DFT results

## SrNi2Cu3 in P6/mmm, no. 191
PBEsol results
elastic stiffness coefficient c44: 64.46 GPa
direction-averaged Drude plasma frequency: 4.290 eV
in-plane Drude plasma frequency: 4.334 eV
c-axis Drude plasma frequency: 4.201 eV
orientation-averaged ρλ product: 13.15 10⁻¹⁶ Ω m²
basal-plane resistivity scaling figure of merit (ρ0λ): 12.56 10⁻¹⁶ Ω m²

## B20 cobalt monosilicide in P2_13, no. 198, +2.4% uniaxial deformation along [110]
r2SCAN results
total energy per atom referenced to zero strain: 6.029 meV/atom
σ (uniaxial, tension positive): 7.519 GPa

## KNaCa2I2Br4 in Amm2
PBEsol results
average volume per atom: 33 Å3/atom

## Ta2WMoP4 in Pmm2
HSE06 results
remark: doubtful: it includes the strain energy of another functional's geometry
ΔHf: -0.8 eV atom⁻¹

## AlB4N5 in Imm2, no. 44, (001) biaxial strain, ε = -1%
HSE06 results
theoretical band-gap energy: 4.6 eV

## In4Ga2P3As3 in P3m1, no. 156
r2SCAN results
lowest Γ-point phonon frequency excluding acoustic modes (imaginary reported as negative): 32.74 cm-1

## Ti3MoSi2 in Fmm2, no. 42, +1% uniaxial deformation along [010]
r2SCAN results
average volume per atom: 15 Å3/atom

## YHBrI in R3m, no. 160
rVV10 results
compression modulus: 30 GPa

## YAuSe2 in C2/m, no. 12
HSE06 results
theoretical min. direct gap: 3.274 eV
orientationally averaged effective hole mass (harmonic average): 0.418 m_e
Hill shear modulus: 10.18 GPa
polycrystalline Young's modulus (Hill): 28.58 GPa
ν_VRH: 0.404
polycrystalline longitudinal sound velocity: 3.238 km/s

## V2Ag3Zn in P4/mmm, no. 123
HSE06 results
remark: not the ground state; doubtful
theoretical band-gap energy: 0.0 eV

## ZrPt7 in Fm-3m, no. 225
r2SCAN results
average volume per atom: 16 Å3/atom

## CsLiTeBr5Cl in P1
TASK results
remark: doubtful
orientationally averaged effective hole mass (harmonic average): 9.064 m_e

## ordered In0.8Ga0.2P in I-4, no. 82
BLYP results
remark: doubtful: it includes the strain energy of another functional's geometry
ΔHf: -0.3 eV atom⁻¹

## Ti2VMoC4 in R3m
r2SCAN+SOC results
remark: doubtful: it includes the strain energy of another functional's geometry
ΔHf: -0.7 eV atom⁻¹

## CuGa3P2Te2 in P-4m2, no. 115
SG4 results
Hill shear modulus: 34.39 GPa
polycrystalline Young's modulus (Hill): 88.64 GPa
elastic stiffness coefficient c11: 123.9 GPa
elastic stiffness coefficient c12: 31.57 GPa
elastic stiffness coefficient c13: 53.93 GPa

## AgGaPH in P3m1, no. 156
HSE06 results
ΔHf: 0.1 eV atom⁻¹

## zirconium orthosilicate (ZrSiO4) in P6_3mc, no. 186
DD-RSH-CAM results
theoretical min. direct gap: 9.313 eV

## LiBa2AgP2 in P-6m2, no. 187
PET-MAD-S 1.6 (machine-learned potential) results
Hill shear modulus: 33.63 GPa
polycrystalline Young's modulus (Hill): 81.45 GPa
elastic stiffness coefficient c11: 100.5 GPa
elastic stiffness coefficient c12: 23.47 GPa
elastic stiffness coefficient c13: 24.78 GPa
elastic stiffness coefficient c33: 78.14 GPa

## YTa2Si2C in P4/mmm, no. 123
PBEsol results
elastic stiffness coefficient c33: 237.8 GPa
elastic stiffness coefficient c44: 65.85 GPa
direction-averaged Drude plasma frequency: 3.289 eV
in-plane Drude plasma frequency: 3.600 eV
c-axis Drude plasma frequency: 2.555 eV
orientation-averaged ρλ product: 19.55 10⁻¹⁶ Ω m²

## Rb2SrCdAs2 in P-4m2
MN15-L results
electron band mass: 0.12 m_e

## NbWMo2Si8 in P4/mmm
PBEsol results
ρ(300 K): 21 μΩ·cm

## Cu6Te3Se in R3
MACE-MPA-0 (machine-learned potential) results
ΔHf: -0.1 eV atom⁻¹

## TiRh5 in Cmmm, +2% uniaxial strain along [001]
PBEsol results
average volume per atom: 14 Å3/atom

## HfTaSi in Ima2, no. 46
HSE12 results
average DOS within approximately ±0.2 eV of the Fermi level: 0.386 states/eV per atom